{"formula": "cubic PbTiO3(100)/Ge(100)", "xc": "r²SCAN+rVV10 with HSE06 band edges", "valence band step from Ge to PbTiO3 [eV]": -2.50, "conduction band step from Ge to PbTiO3 [eV]": -0.468}